DFT results

hybrid DFT (HSE06) gives orthorhombic Mg4Se3S (110) (Pmn2_1) (outermost layer MgSe, subsurface MgSe and MgSe, from the bulk band edges) an IP of 6.9 eV.
r²SCAN+rVV10 predicts that monoclinic SbAs3Te6 (001) (P2_1/m) (outermost layer Te, subsurface Te and As, from the bulk band edges) has an IP of 4.7 eV.
hybrid DFT (HSE06) gives orthorhombic CaGe2O5 (201) (outermost layer O, subsurface CaGe2O2, from the bulk band edges) an IP of 8.3 eV.
hybrid DFT (HSE06) predicts that hexagonal Al5C3N (10-10) (P6_3/mmc) (outermost layer Al3C2, subsurface Al4C2N2, from the bulk band edges) has an IP of 5.1 eV.
hybrid DFT (HSE06) predicts that triclinic Bi2TlCl7 (100) (P-1) (outermost layer Cl, subsurface Tl (out of TlCl) and Cl, from the bulk band edges) has an IP of 7.8 eV.
hybrid DFT (HSE06) gives triclinic C6H18MnN4Se3Sn (001) (P-1) (outermost layer H, subsurface 2 H, from the bulk band edges) an IP of 4.4 eV.
hybrid DFT (HSE06) gives the (001) surface of Na4MgGe2Se6 (C2) (ending in half a plane of Na over Se, from the bulk band edges) an IP of 4.1 eV.
hybrid DFT (HSE06) predicts that the (100) surface of BaBi2S4 (Cmcm) (ending in BaBi2S4 over BaBi2S4, from the bulk band edges) has an IP of 5.3 eV.
hybrid DFT (HSE06) predicts that monoclinic Ga2SrAs2 (101) (P2/m) (outermost layer Sr, subsurface Ga, from the bulk band edges) has an IP of 3.0 eV.
hybrid DFT (HSE06) predicts that the (112) surface of Ni2W(CN)8 (I4/mcm) (ending in C2N2 over Ni2W2, from the bulk band edges) has an IP of 5.1 eV.
hybrid DFT (HSE06) gives orthorhombic MnPO4 (010) (Pnma) (outermost layer O, subsurface MnPO2, from the bulk band edges) an IP of 9.1 eV.
hybrid DFT (HSE06) predicts that rhombohedral GaCrB2O6 (10-14) (R-3) (outermost layer 2 O, subsurface GaCrB2O2, from the bulk band edges) has an IP of 8.4 eV.